Simulation summary

V_Ga near the interface of SiO2 on the polar faces of GaN, 6.0 Å into GaN from interface 1, Ga-polarity (0001) face of GaN touching SiO2, 4 bonds to N by TASK (remark: one site in one model; shallow levels aren't counted; the defect moves or rebonds away from this site) => stable charge state at the VBM of GaN 3 e, equilibrium charge state with E_F at the conduction band edge of GaN -3 e